First-principles data

double perovskite Sr2CoTeO6
functional: r²SCAN+U
electron effective mass along b: 0.40 m_0
electron effective mass at 27° from the normal to the bc plane: 0.45 m_0
electron effective mass m_e* at 27° from c: 0.46 m_0

Ta2NiGa3 (P6_3/mmc, No. 194)
functional: r2SCAN
incompressibility: 191 GPa

Ca2Ag3ZnSn4 (P-4m2, No. 115)
functional: r2SCAN
density of states at the Fermi level with spin-orbit coupling: 0.30 per eV per atom

Rb2KMnO4 (Imm2, No. 44)
functional: r²SCAN+U
abs(C_Q) for K: 2.65 MHz
highest ν_NQR(K): 1.35 MHz
principal EFG component V_zz at the Mn site: 0.78 ×10²¹ V/m²
Mn-site field-gradient asymmetry parameter: 0.15
abs(C_Q) for Mn: 6.21 MHz
highest ν_NQR(Mn): 1.85 MHz

Sc5FeCu4 (P4/mmm, No. 123)
functional: r2SCAN
CIE L*: 69
a* value: 3
CIE 1976 b* coordinate: 7
C* value in CIELAB color space: 7

Ca3Ag3Zn2 (Cmcm, No. 63)
functional: r2SCAN
unscreened Drude plasma energy: 3.94 eV
lowest unscreened intraband plasma energy over electric-field directions: 2.75 eV
position of the lowest plasmon resonance: 8.94 eV
plasmonic quality factor −ε_1/ε_2 at 633 nm: 1.1
solar absorptivity of the opaque material: 25 %
daylight transmission at 10 nm thickness: 36 %

SrPdZn6 (P4/mmm, No. 123)
functional: r2SCAN
(ρλ)_max (worst transport axis): 13.9 ×10⁻¹⁶ Ω m²

Y2BiO2 (I4/mmm, No. 139)
functional: r2SCAN
⟨V_Bader⟩(Y): 14.4 Å3
⟨V_Bader⟩(Bi): 45.2 Å3
⟨V_Bader⟩(O): 13.5 Å3